According to HSE06 on r2SCAN geometries, an O atom (bonded to 1 Ga and 2 Zn; 3.54 Å from the defect) at an O vacancy (charge 0; the missing O was bonded to 2 Ga and 1 Zn; nearest metals Ga at 1.5 Å, Ga at 1.6 Å, Zn at 2.4 Å, Ga at 3.3 Å and Zn at 3.5 Å) in amorphous In-Ga-Zn oxide (In:Ga:Zn = 1:3:6) (remark: such values missed their lab check; a learned potential made the glass) has a quadrupole coupling C_Q of ¹⁷O of 4.69 MHz. According to HSE06, an As vacancy near the interface of Al2O3 on Ga-terminated GaAs(001) (7.6 Å into the GaAs from interface 1, the upper cation-terminated (001) face of GaAs against Al2O3, at a site bonded to 4 Ga) (remark: one site in one model) has a net spin moment (charge state -1) of 0.00 μB and a shortest distance across the vacancy, Ga-Ga (charge state -1) of 2.77 Å. At the PW6B95-D3(BJ)//ωB97X-D3(BJ) level, the homogeneous gas reaction in which WO2Cl2 and In(CH3)3 swap ligands to yield WO2(CH3)Cl and In(CH3)2Cl (remark: not checked against measurements; DFT didn't confirm the whole path; a lower saddle may exist; part of the path wasn't followed, so the barrier may be higher) shows a transition-state enthalpy at 298 K (relative to the separated reactants, singlet path) of -15.3 kJ/mol. At the HSE06 level, the vacancy-hydrogen pair (Vac_{In}–H_{i}) in zinc-blende indium(III) phosphide [F-43m] (charge -1, spin 1/2, about Cs symmetry, nucleus: In with 4 P at 2.54 to 2.57 Å, 2.56 Å from the atom with the most spin, mean of 2 alike) shows a net spin on the atom (in its Voronoi cell) of 0.004 electrons, a net s spin on the atom (in its PAW sphere) of -0.004 electrons, a net p spin on the atom (in its PAW sphere) of -0.004 electrons and a net d spin on the atom (in its PAW sphere) of 0.010 electrons. At the r2SCAN+rVV10 level, Hf-doped SrZrO3 perovskite (6 Hf replacing Zr per 8 f.u.) (one special quasirandom structure, stress-free, space group P21/m) (remark: not checked against measurements) shows an effective coordination number of Hf of 6, a largest displacement of Hf from its ideal site of 0.00 Å, a mean bond length of Zr of 2.092 Å, a shortest bond of Zr of 2.088 Å, an effective coordination number of Zr of 6 and a largest displacement of Zr from its ideal site of 0.00 Å. At the r2SCAN level, an O atom (bonded to 3 Ga at 1.86 to 1.98 Å) in glassy Ga2O3 (defect-free, melt-quenched sample 8) (remark: such values missed their lab check; a learned potential made the glass) shows a quadrupole coupling C_Q of ¹⁷O of 4.19 MHz and a field-gradient asymmetry η of 0.26. According to RPBE at r2SCAN's lattice, the aluminum-carbon pair (Al_{Zr}–C_{O}) in monoclinic zirconium dioxide (charge +2, at a 3-fold site of O, C1 symmetry, local vibrational mode: the 2nd highest of 2, mainly a stretch of O-C) (remark: its lab check passed, but had no case like this) has a harmonic wavenumber of 995 cm-1. At the PBEsol ΔSCF on r2SCAN+rVV10 geometries level, a Cl atom (in Cl3W; bonded to W, and to Al of the surface; one of 3 alike) of the adsorbed product of the step WCl4* → WCl3* + Cl* (earlier: WCl5 dissociates at its bond to Cl) on bare (111)-oriented aluminum surface (surface coverage 0.91 nm⁻²) (remark: not checked against measurements; the product may have lower forms) shows a core-level Cl 2p3/2 binding-energy shift (relative to Cl bonded to H in gaseous HCl, after adding the adsorbate-free surface's work function) of -4.26 eV.